Computed values

## 2H-WSSe [P63mc], -1% biaxial strain in the (0001) plane
GFN1-xTB (tight binding) results
remark: doubtful: it relaxed to a cell whose proportions differ from the given one's by over 8%
wavenumber of the lowest-lying optical phonon at the Brillouin zone centre (negative if imaginary): 24.40 cm^-1

## Ta₆CP₅ [P2/m, No. 10]
SevenNet-l3i5 (machine-learned potential) results
wavenumber of the lowest-lying optical phonon at the Brillouin zone centre (negative if imaginary): -68.03 cm^-1

## Ga₃AlP₃Sb [Amm2, No. 38]
DFT-LDA results
wavenumber of the lowest-lying optical phonon at the Brillouin zone centre (negative if imaginary): 53.69 cm^-1

## FeCoNi₂ [Pmmm, No. 47]
SevenNet-0 (machine-learned potential) results
wavenumber of the lowest-lying optical phonon at the Brillouin zone centre (negative if imaginary): 107.3 cm^-1

## NiW2 [Fm-3m]
MACE-MPA-0 (machine-learned potential) results
wavenumber of the lowest-lying optical phonon at the Brillouin zone centre (negative if imaginary): 82.50 cm^-1

## Al4TeSeS2 [P3m1]
DFT-LDA results
wavenumber of the lowest-lying optical phonon at the Brillouin zone centre (negative if imaginary): 23.63 cm^-1

## Ba2CaSn3O9 [P4/mmm]
MACE-MPA-0 (machine-learned potential) results
wavenumber of the lowest-lying optical phonon at the Brillouin zone centre (negative if imaginary): -126.3 cm^-1

## Hg₃ZnS₂Se₂ [P3m1, No. 156]
Stillinger-Weber (force field) results
wavenumber of the lowest-lying optical phonon at the Brillouin zone centre (negative if imaginary): 35.13 cm^-1

## ilmenite-type LiNbO₃ [R-3, No. 148]
DFT (PBEsol) results
wavenumber of the lowest-lying optical phonon at the Brillouin zone centre (negative if imaginary): 169.4 cm^-1

## GeSi₅ [I-4m2, No. 119], under 1 GPa pressure
DFT (PBEsol) results
wavenumber of the lowest-lying optical phonon at the Brillouin zone centre (negative if imaginary): 105.7 cm^-1

## HfGeSi₄N₈ [F-43m, No. 216]
DFT (PBEsol) results
wavenumber of the lowest-lying optical phonon at the Brillouin zone centre (negative if imaginary): 184.1 cm^-1
average high-frequency dielectric constant: 6.416
orientationally averaged refractive index in the long-wavelength limit: 2.533
linear birefringence (e-ray index minus o-ray index): 0.000

## CuAu-ordered CuInSe₂
PET-OMat-S (machine-learned potential) results
wavenumber of the lowest-lying optical phonon at the Brillouin zone centre (negative if imaginary): 50.33 cm^-1